DFT results

Within r²SCAN, La_{Y} (next to 1 C, 2 P and 3 S) in rhombohedral Y8CP3S4 (space group R-3m) (1 out of 16) is found to have a lattice constant a of 7.868 Å, a lattice constant c of 19.38 Å, a mean distance from the doped site to its 6 nearest neighbours of 2.867 Å and a change in volume per atom of 1.354 %. monoclinic Sr6Au9Ag3Al10Cd2 (space group P2) (dopants close together) was studied in GGA-PBEsol, where its density of states within about 0.4 eV of the Fermi level equals 0.475 states/eV per atom.